With DD-PBE0 on r²SCAN geometries, we obtain for amorphous SiO2 with one added Ag atom (charge 0, mean over cells' lowest sites) (remark: not checked against measurements; a learned potential made the glass) a solution energy referenced to the isolated Ag atom of 0.12 eV.
Calculations on Hf/1H-MoSe2 monolayer with one upper-face Se monovacancy (one Hf atom, no substrate) with rev-vdW-DF2 on r²SCAN+rVV10 geometries (remark: not checked against measurements; from below, a trap on the path costs more to leave; the highest hop lies on one face, not in the crossing; assumes that the spin changes freely; leaving the opening costs more; this method shows no barrier at that structure) yield an energy barrier for penetration through the sheet from below, measured from the landing site of -0.05 eV.